Simulation summary

KSbBr2F4 (space group P4_2/m, tetragonal)
functional: DFT-r2SCAN
me*: 1.10 m₀

Hf3SnC (space group Cmcm)
functional: DFT-r2SCAN
average interband ε₂ between 800 and 2500 nm: 23